{"formula": "reaction Al(acac)(CH3)* → Al(acac)* + CH3* on Mo(110)", "case": "acac: acetylacetonate", "xc": "r2SCAN+rVV10//rev-vdW-DF2", "remark": "the same calculation in rev-vdW-DF2 missed its lab check", "transition-state energy relative to the adsorbed reactant [eV]": 1.12}
{"formula": "elementary step SiH2I2* + * → SiHI2* + H* on tetragonal MoSi2(112) with Si termination", "xc": "optB88-vdW//rev-vdW-DF2", "remark": "the same calculation in rev-vdW-DF2 missed its lab check", "transition-state energy relative to the adsorbed reactant [eV]": 0.26, "apparent activation energy relative to the gas-phase reactant [eV]": -0.45}
{"formula": "ring-opening reaction of cyclo[CCCH2CH2CCCH2CH]* to adsorbed CCH2CH2CCCH2CHC over Ru(0001)", "xc": "r2SCAN+rVV10//rev-vdW-DF2", "remark": "the same calculation in rev-vdW-DF2 missed its lab check", "transition-state energy relative to the adsorbed reactant [eV]": 0.43}
{"formula": "surface reaction CFO_ads → CO_ads + F_ads on single-crystal Ir(111)", "xc": "optB88-vdW//rev-vdW-DF2", "remark": "the same calculation in rev-vdW-DF2 missed its lab check", "transition-state energy relative to the adsorbed reactant [eV]": 0.24}
{"formula": "surface reaction POF3_ads → PF3_ads + O_ads on single-crystal Rh(211)", "xc": "optB88-vdW//rev-vdW-DF2", "remark": "the same calculation in rev-vdW-DF2 missed its lab check", "transition-state energy relative to the adsorbed reactant [eV]": 0.06, "apparent activation energy relative to the gas-phase reactant [eV]": -0.84}
{"formula": "SiClF3* → SiF3* + Cl* on C49 TiSi2(021) (Si-terminated, a < c < b setting)", "xc": "RPBE//rev-vdW-DF2", "remark": "the saddle is mainly another motion than the bond's breaking; the reactant is unbound in this method, so this means little", "transition-state energy relative to the adsorbed reactant [eV]": 0.77}
{"formula": "AlBrI3_ad → AlI3_ad + Br_ad on Al-terminated γ-TiAl (110)", "xc": "r2SCAN+rVV10//rev-vdW-DF2", "remark": "the same calculation in rev-vdW-DF2 missed its lab check; the slab's lower magnetic state isn't used; a reactant or product has no intact minimum", "transition-state energy relative to the adsorbed reactant [eV]": 0.67}
{"formula": "the reaction Mo(NH2)(CO)3* → Mo(NH2)(CO)2* + CO* on Mo/N-terminated β-Mo2N(001)", "xc": "rev-vdW-DF2", "remark": "this method missed its lab check", "transition-state energy relative to the adsorbed reactant [eV]": 0.25}